DFT results

Q: What does MS2 give for ScInAl2N4 (C2/m)?
A: The calculated band gap is 2.3 eV.

Q: What does SOGGA11-X give for cesium hexafluoroaurate(V) (R-3) (-1% biaxial strain in the (10-10) plane)?
A: The calculated band gap is 7.1 eV.

Task: estimate the rVV10 result for Hf2TiS5Se (Cm) (+3% uniaxial strain along [100]).
Answer: calculated band gap 0.4 eV

Experimentally, TiRh3 (Pm-3m) has a band gap of 0 eV (a metal, no gap).
Task: estimate the HSE03 result for TiRh3 (Pm-3m).
Answer: calculated band gap 0.0 eV

Q: What does HSE06 give for NbCoP (P-62m)?
A: The calculated band gap is 0.0 eV.

Task: estimate the HSE06 result for BaSrCuSb2 (Cmc21).
Answer: calculated band gap 0.0 eV

Q: What does HISS give for ZnGa2S2Te2 (C2)?
A: The calculated band gap is 2.1 eV.

In experiments on unstrained NbN (phase not stated), the band gap is 0 eV (a metal, no gap).
Task: estimate the PBEsol result for WC-type NbN (P-6m2) (-1% uniaxial strain along [11-20]).
Answer: calculated band gap 0.0 eV

Q: What does r2SCAN give for Ti2W3 (R-3m) (+1% biaxial strain in the (0001) plane)?
A: The calculated band gap is 0.0 eV.

Q: What does HSE06+D3(BJ) give for Nb3VS10 (Pm)?
A: The calculated band gap is 0.9 eV.

Q: What does SG4 give for AlSbAs2 (Cm)?
A: The calculated band gap is 0.0 eV.

Task: estimate the PBEsol result for WVTe4 (P-6m2).
Answer: calculated band gap 0.0 eV

Task: estimate the GLLB-SC result for Zn4SSe2Te (Pmm2) (+3.6% shear strain between [100] and [010]).
Answer: calculated band gap 1.8 eV

Q: What does HSEsol give for Li2TlPO4 (I-42m)?
A: The calculated band gap is 4.4 eV.

Q: What does HSE06 give for TiTa (P2_1/m)?
A: The calculated band gap is 0.0 eV.

Q: What does HSEsol give for Rh5CuAl4 (P4/mmm)?
A: The calculated band gap is 0.0 eV.